First-principles data

bare Al(111), etch step CH3F(g) → CH3 (on 1 Al) + F (on 1 Al) (CH3F breaking its C-F bond), 1.10 nm² cell
functional: r²SCAN+rVV10
difference in zero-point energy between the transition state and the adsorbed state (TS minus adsorbed): -0.10 eV
ZPE(TS) − ZPE(separated reactants): -0.07 eV
ΔZPE of adsorption before reaction: 0.03 eV
zero-point energy correction to the reaction energy, from separated reactants to product: -0.06 eV

hydroxylated α-cristobalite SiO2(101) (single silanols, 4.9 OH/nm²), O atom (in C8H23OSb2Si2; bonded to C and Sb; accepting an H bond from O) of the adsorbed product of the step O-Sb(OEt)2* + Sb(SiMe3)3 → O-Sb(OEt)(Sb(SiMe3)2)* + SiMe3(OEt) (earlier: Sb(OEt)3 binds at O-H and loses OEt as EtOH), 0.61 nm⁻² coverage
functional: r²SCAN+rVV10
remark: the product may have lower forms
d(O–C): 1.44 Å
d(O–Sb): 1.99 Å
H···A contact length of the accepted hydrogen bond (D = O): 1.68 Å
z coordinate relative to the highest non-hydrogen atom of the slab without adsorbate: 1.6 Å